Calculated properties

ZrAu₅Zn₄ (P4/mmm) by DFT (r2SCAN) -> average Bader charge of Zr 1.54 e, average Bader charge of Au -0.79 e, average Bader charge of Zn 0.60 e
Ir₂ZrGe (Cmcm) by DFT (r2SCAN) -> interband ε_2 at 0.5 eV 49, interband ε_2 at 0.75 eV 40, interband ε_2 at 1 eV 30, interband ε_2 at 1.25 eV 24, interband ε_2 at 1.5 eV 23, interband ε_2 at 2 eV 23
La₂ZnSn₂ (C2/m) by DFT (r2SCAN) -> ε_1 at 633 nm 6.7, ε″(633 nm) 21
Pd₆SiSb₂ (P-62m) by DFT (r2SCAN) -> shear modulus μ 28.5 GPa, modulus of elasticity 80.3 GPa, lateral contraction ratio ν 0.41, D_calc 10.2 g/cc, bulk modulus (K) 137 GPa, Ranganathan–Ostoja-Starzewski anisotropy index 0.37